DFT results

PbSiC2 (P3m1) was studied in DFT-PBEsol, where its ΔHf equals 0.9 eV per atom.
SnTe (tin monotelluride) (Cmcm, No. 63) was studied in PW91 (remark: doubtful: it includes the strain energy of another functional's geometry), where its ΔHf equals -0.2 eV per atom. In the lab, SnTe (Fm-3m) shows a formation enthalpy of -14.5 kcal/mol (298 K).
Within PET-OMAD-S (machine-learned potential), Ga₃AlSbAs₃ (Cm, No. 8) is found to have a volume per atom of 24 Å^3/atom.
Zr₂Ga₃Al₃ (I4̄m2, No. 119) was studied in DFT-r2SCAN (remark: doubtful: it includes the strain energy of another functional's geometry), where its ΔHf equals -0.5 eV per atom.